First-principles data

Sc6MnZnN2 (space group R32) | r2SCAN | formation enthalpy -1.00 eV/atom
Ag4Sn (space group C2/m, No. 12) | PBEsol | formation enthalpy -0.03 eV/atom
Mg4ZnHgAs4 (space group P3m1) | PBEsol | optical transition energy (median) 2.833 eV
Ti6Al2O (space group P-3m1) | MACE-MPA-0 (machine-learned potential) | wavenumber of the lowest-lying optical phonon at the Brillouin zone centre (negative if imaginary) 112.3 cm-1
TaPt7 (space group Fm-3m) | HSE06 (remark: doubtful: it includes the strain energy of another functional's geometry) | formation enthalpy -0.41 eV/atom
MnFe9CoPt (space group I4/mmm), I4/mmm order with 100% unlike pairs | r2SCAN | D_calc 9.185 g cm⁻³ | ⟨d_NN⟩ 2.496 Å | lattice parameter a 5.817 Å | lattice parameter c 17.34 Å
Al3As2In3P4 (space group P3m1, No. 156), +3% biaxial strain in the (0001) plane | PBEsol | mean atomic volume 24.7 Å^3/atom
AgAuS8V4 (space group Cm, No. 8) | rSCAN | density of states N(E) averaged over approximately E_F ± 0.4 eV 0.579 states/eV per atom
YLi2Sn2 (space group P4/nmm) | r2SCAN (remark: doubtful: it relaxed to a cell whose proportions differ from the given one's by over 8%) | mean atomic volume 22.3 Å^3/atom
RuV2 (space group I4/mmm, No. 139) | r2SCAN | lattice parameter a 2.962 Å | lattice parameter c 9.024 Å | D_calc 8.513 g cm⁻³ | ⟨d_NN⟩ 2.568 Å
Fe6Ni7Pt (space group P4/mmm, No. 123), at 6 GPa | r2SCAN | relative volume variation -2.743 %
Ti2CrIr2NiGa2 (space group P-4m2) | PBEsol | density of states N(E) averaged over approximately E_F ± 0.2 eV 0.549 states/eV per atom | spin polarization P close to the Fermi level -27.08 % | maximum site-projected spin moment 1.426 Bohr magnetons | magnetocrystalline anisotropy energy (MAE, easy axis positive) -0.061 meV per atom | magnetocrystalline anisotropy energy density (positive for an easy axis) -0.729 MJ/m³ | orbital moment m_orb of the most strongly magnetic element 0.033 Bohr magnetons
silicon tetrachloride (SiCl4) (space group I-43m, No. 217), at 0.5 GPa | rVV10 | calculated bandgap energy 5.08 eV
Hg5MgSe6 (space group R32, No. 155) | r2SCAN | reflectance R at λ = 589 nm 31.04 % | refractive index at a wavelength of 589 nm 3.177 | k (589 nm) 0.991 | refractive index at a wavelength of 193 nm 1.895 | k (193 nm) 1.455
CuNbPd6 (space group Cmmm, No. 65), P4/mmm order | r2SCAN | mean atomic volume 14.7 Å^3/atom
manganese sulfide (MnS) (space group P4_2/mnm, No. 136), at 7.5 GPa | r2SCAN | magnetic moment 0.00 μB per atom